First-principles data

diamond (carbon), Se_{C}, charge state +1, 1 unpaired electron
functional: r2SCAN
distance from Se to C (the nearest C): 1.79 Å
stretching force constant between Se and C (the nearest C): 19.1 eV/Å²
distance from Se to C (the 2nd to 3rd nearest C): 1.80 Å
stretching force constant between Se and C (the 2nd to 3rd nearest C): 13.2 eV/Å²
distance from Se to C (the 4th nearest C): 1.84 Å
stretching force constant between Se and C (the 4th nearest C): 15.0 eV/Å²